Calculated properties

At the DFT (PBEsol) level, Pt$_2$Rh$_3$Ru$_5$ [P3m1, no. 156] shows a stiffness matrix element C33 of 539.2 GPa, a stiffness matrix element C44 of 88.67 GPa and a polycrystalline Poisson's ratio ν (Hill average) of 0.318.
According to DFT (PBEsol), a Li-on-Ag substitution (site 2 of 2) in CdAgKSe$_2$ [P$\bar{1}$, no. 2] (1 out of 6) has a lattice parameter a of 5.707 angstrom, a b lattice parameter of 6.955 angstrom, a lattice parameter c of 7.319 angstrom, an average of the 2 shortest interatomic distances from the doping site of 2.361 angstrom and a volume change per atom of -0.147 %.